Computed values

compound	case	functional	remark	result
glassy InGaZnO₄	Zn atom (bonded to 4 O; 2.44 Å from the defect) at interstitial H (charge -1; as a hydroxyl; nearest metals Zn at 2.4 Å, Zn at 2.4 Å, Zn at 2.5 Å, In at 2.7 Å and Ga at 2.8 Å)	r2SCAN meta-GGA	such values missed their lab check; a learned potential made the glass; metals trap two of the electrons, and in HSE06 such forms are almost never as stable as charge +1; includes a lasting rearrangement of the glass	quadrupole coupling C_Q of ⁶⁷Zn 18.3 MHz; field-gradient asymmetry η 0.61
CClI₂ + Cl⁻ channel of DEA to gaseous CCl₂I₂	-	PBE0-D3(BJ)//ωB97X-D3(BJ)	not checked against measurements	thermochemical threshold energy at 0 K -0.79 eV
gaseous CHCCCH	at 10 Pa with 100 Pa N₂ as the bath gas	unimolecular rate theory on CCSD(T)//PBE0-D3(BJ)	the same calculation in ωB97M-V missed its lab check on main-group rates; faster routes may be missing; a large T1 diagnostic; the program warned about an electronic state	log10 of an upper bound on the total one-step unimolecular decomposition rate in s⁻¹ (100 °C) -60.2; log10 of an upper bound on the total one-step unimolecular decomposition rate in s⁻¹ (200 °C) -43.8; log10 of an upper bound on the total one-step unimolecular decomposition rate in s⁻¹ (300 °C) -33.1; log10 of an upper bound on the total one-step unimolecular decomposition rate in s⁻¹ (400 °C) -25.6
amorphous 2:1:2 indium-gallium-zinc oxide	Zn atom (bonded to 5 O at 1.91 to 2.35 Å), quenched sample no. 2, free of defects	r2SCAN with semicore states	such values missed their lab check; a learned potential made the glass	quadrupole coupling C_Q of ⁶⁷Zn 17.0 MHz
Sn(NMe2)4 adsorbed on bare W(110)	coverage 0.88 per nm², intact	vdW-DF2	at best metastable, as a reacted form is lower in r2SCAN+rVV10	shortest bond from adsorbate N to surface W 2.31 Å
anatase TiO₂ co-doped with 4 Ga and 4 Ta on Ti sites per 8 formula units	lowest-energy config. found, stress = 0, SG P2/c	DFT (PBEsol)	not checked against measurements	lowest zone-center optical phonon (24-atom cell, no LO-TO splitting) 49 cm-1; highest zone-center optical phonon (24-atom cell, no LO-TO splitting) 852 cm-1
HfO₂:In (Pca2₁, 6.25% cation-site substitution, 1.56% of O sites vacant for charge balance)	(111)-oriented film at -2% biaxial strain, single Hf₃₀In₂O₆₃ special quasirandom structure	r2SCAN meta-GGA	not checked against measurements	calculated band gap (counting any defect levels) 4.02 eV
amorphous SiO₂ with 4.1 OH/nm²	bis(cyclopentadienyl)dihydridomolybdenum adsorbed on a full inhibitor layer of (dimethylamino)trimethylsilane (bound by SiMe3(NMe2) + H* → SiC3H9* + C2H7N; 2.8 per nm²), less one molecule per cell,, cell footprint 1.45 nm²	transition-state theory on ωB97M-V//r2SCAN+rVV10	not checked against measurements; one patch of a glass that a learned potential made; the slab has a lower form; with estimated vibrations	Arrhenius activation energy of molecular desorption (250 °C) 0.68 eV; log10 of the rate constant of molecular desorption in s⁻¹ (150 °C) 8.9; log10 of the rate constant of molecular desorption in s⁻¹ (250 °C) 10.5; log10 of the rate constant of molecular desorption in s⁻¹ (350 °C) 11.5